First-principles data

Task: estimate the DFT (r2SCAN) result for HgCr2S4 in Fd-3m.
Answer: bulk modulus K 89 GPa